| crystal | case | method | remark | result |
|---|---|---|---|---|
| monoclinic (P21/c) Hf0.5Zr0.5O2 with Mg on 3.12% of the cation sites and compensating vacancies on 1.56% of the O sites | clamped to the polar phase's (111) plane at +2% biaxial strain, in its own lowest orientation, one quasi-random Zr16Hf15MgO63 cell | r2SCAN+rVV10 | - | mean net Bader charge of Mg 1.77 e; mean net Bader charge of Hf 2.72 e; mean net Bader charge of Zr 2.68 e; mean net Bader charge of O -1.35 e |
| non-polar orthorhombic (Pbcn) HfO2 with Mg on 6.25% of the cation sites and compensating vacancies on 3.12% of the O sites | stress-free, one quasi-random Hf30Mg2O62 cell | r2SCAN+rVV10 | - | mean net Bader charge of Mg 1.76 e; mean net Bader charge of Hf 2.73 e; mean net Bader charge of O -1.38 e |
| non-polar Pbcn phase of HfO2 with 3.12% of the cations replaced by Mg and 1.56% of the O sites vacant for charge compensation | epitaxially strained to the (001) plane of the polar phase at -2% biaxial strain, in its own lowest-energy orientation, single Hf31MgO63 SQS | r2SCAN+rVV10 | - | mean net Bader charge of Mg 1.76 e; mean net Bader charge of Hf 2.73 e; mean net Bader charge of O -1.37 e |
| Mg-substituted polar orthorhombic ZrO2 with Mg on 3.12% of cation sites and 1.56% of the O sites vacant to compensate it | (111) film, -3% epitaxial strain, one Zr31MgO63 SQS supercell | r2SCAN+rVV10 | - | mean net Bader charge of Mg 1.77 e; mean net Bader charge of Zr 2.68 e; mean net Bader charge of O -1.35 e |
| Mg-doped monoclinic ZrO2 (P21/c) with Mg on 6.25% of cation sites and charge-compensating vacancies on 3.12% of O sites | epitaxially strained to the (001) plane of the polar phase at +2% biaxial strain, in its own lowest-energy orientation, single Zr30Mg2O62 SQS | r2SCAN+rVV10 | - | mean net Bader charge of Mg 1.77 e; mean net Bader charge of Zr 2.68 e; mean net Bader charge of O -1.35 e |
| t-Hf0.5Zr0.5O2:Mg (P42/nmc) with 6.25% Mg on the cation sublattice and 3.12% charge-compensating V_O on the O sublattice | epitaxially strained to the (001) plane of the polar phase at 0% biaxial strain, in its own lowest-energy orientation, single Hf15Zr15Mg2O62 SQS | r2SCAN+rVV10 | the tetragonal cell is distorted, and is tetragonal only on average | mean net Bader charge of Mg 1.77 e; mean net Bader charge of Hf 2.72 e; mean net Bader charge of Zr 2.69 e; mean net Bader charge of O -1.37 e |
| magnesium-doped wurtzite ZnO (66.7% of cation sites) | (0001) film, 0% epitaxial strain, one Mg32Zn16O48 SQS supercell | r2SCAN+rVV10 | - | mean net Bader charge of Mg 1.73 e; mean net Bader charge of Zn 1.27 e; mean net Bader charge of O -1.58 e |
| Mg-doped monoclinic ZrO2 (P21/c) with Mg on 3.12% of cation sites and charge-compensating vacancies on 1.56% of O sites | zero stress, one Zr31MgO63 special quasirandom structure (SQS) | r2SCAN+rVV10 | - | mean net Bader charge of Mg 1.77 e; mean net Bader charge of Zr 2.68 e; mean net Bader charge of O -1.35 e |